r²SCAN + SOC run on BiPd2F11 in I4/mcm, no. 140 finished: hole-band spin splitting = 0.00 meV, valence-band spin-splitting constant = 0.00 eV Å, conduction-band spin splitting = 0.00 meV, CB spin-splitting coefficient α = 0.00 eV Å
r²SCAN + SOC run on C20H18N2O6 in P-1, no. 2 finished: hole-band spin splitting = 0.00 meV, valence-band spin-splitting constant = 0.00 eV Å, conduction-band spin splitting = 0.00 meV, CB spin-splitting coefficient α = 0.00 eV Å
r²SCAN + SOC run on PbLa2Br8 in C2/m, no. 12 finished: hole-band spin splitting = 0.00 meV, valence-band spin-splitting constant = 0.00 eV Å, conduction-band spin splitting = 0.00 meV, CB spin-splitting coefficient α = 0.00 eV Å
r²SCAN + SOC run on BiPaTe4 in P2/m finished: hole-band spin splitting = 0.00 meV, valence-band spin-splitting constant = 0.00 eV Å, conduction-band spin splitting = 0.00 meV, CB spin-splitting coefficient α = 0.00 eV Å
r²SCAN + SOC run on Cs4K2BiP in P-6m2, no. 187 finished: hole-band spin splitting = 19 meV, valence-band spin-splitting constant = 0.22 eV Å, conduction-band spin splitting = 0.00 meV
r²SCAN + SOC run on LiCa2AtO6 in R-3, no. 148 finished: hole-band spin splitting = 0.00 meV, valence-band spin-splitting constant = 0.00 eV Å, conduction-band spin splitting = 0.00 meV, CB spin-splitting coefficient α = 0.00 eV Å
r²SCAN + SOC run on NbO2 in I41/a finished: hole-band spin splitting = 0.00 meV, valence-band spin-splitting constant = 0.00 eV Å, conduction-band spin splitting = 0.00 meV, CB spin-splitting coefficient α = 0.00 eV Å
r²SCAN + SOC run on Ba2GaSbS5 in Cmc21, no. 36 finished: hole-band spin splitting = 2 meV, conduction-band spin splitting = 7 meV, CB spin-splitting coefficient α = 0.12 eV Å
r²SCAN + SOC run on Na3VOS3 in Cmc21, no. 36 finished: hole-band spin splitting = 0.00 meV, conduction-band spin splitting = 0.00 meV
r²SCAN + SOC run on Cs2P3 in Fmmm finished: hole-band spin splitting = 0.00 meV, valence-band spin-splitting constant = 0.00 eV Å, conduction-band spin splitting = 0.00 meV, CB spin-splitting coefficient α = 0.00 eV Å
r²SCAN + SOC run on C15H12ClNO2 in C2, no. 5 finished: hole-band spin splitting = 0.00 meV, conduction-band spin splitting = 0.00 meV
r²SCAN + SOC run on Ca2MgSb2 in P21/c finished: hole-band spin splitting = 0.00 meV, valence-band spin-splitting constant = 0.00 eV Å, conduction-band spin splitting = 0.00 meV, CB spin-splitting coefficient α = 0.00 eV Å